Calculated properties

Q: What does DFT-r2SCAN give for the Cu-Au compound Cu5Au (Cm)?
A: The average Bader volume of Cu is 11.6 Å^3 and the average Bader volume of Au is 17.4 Å^3.

Task: estimate the DFT-r2SCAN result for kingstonite (Rh3S4) (remark: metallic, and in good metals electrons carry most of the heat).
Answer: Pugh's ratio B/G 1.97, P-wave velocity VP 6.41 km s⁻¹, transverse sound velocity 3.53 km s⁻¹, average sound velocity 3.93 km s⁻¹, ΘD 464 K and κL,min 1.2 W/m·K

Task: estimate the r²SCAN+rVV10 result for Au6Rb4S2Se3 (P31m).
Answer: selenium electric field gradient (Vzz) -28.0 ×10²¹ V/m², EFG asymmetry (Se) 0.11, sulfur electric field gradient (Vzz) -2.79 ×10²¹ V/m², EFG asymmetry (S) 0.00, magnitude of CQ(S) 4.69 MHz and highest pure quadrupole resonance frequency of sulfur 2.34 MHz

Q: What does DFT-r2SCAN give for the Cu-Ag-Au compound Cu2Ag5Au4 (P2/m)?
A: The V/N is 16.7 Å³ per atom.

Task: estimate the DFT-HSE06 result for the chromium nitride Cr2N (P2/c).
Answer: theoretical minimum direct band gap 0.65 eV

Task: estimate the DFT-r2SCAN result for the Ac-Tl-In compound Ac2TlIn (Fm-3m).
Answer: reflection dip wavelength λ_dip 510 nm and R at the reflectance dip 63 %

Task: estimate the r²SCAN+rVV10 result for C14H14B2CuN2O8S4 (P-1).
Answer: magnitude of CQ(Cu) 16.7 MHz, highest pure quadrupole resonance frequency of copper 8.87 MHz, boron electric field gradient (Vzz) 2.95 ×10²¹ V/m², EFG asymmetry (B) 0.27, magnitude of CQ(B) 2.90 MHz and highest pure quadrupole resonance frequency of boron 1.47 MHz

Q: What does DFT-HSE06 give for K2O14Te2U3 (P-1)?
A: The theoretical minimum direct band gap is 3.96 eV, the bandgap calculated with spin–orbit coupling (SOC) is 3.53 eV and the theoretical lowest direct bandgap including spin-orbit interaction is 3.63 eV.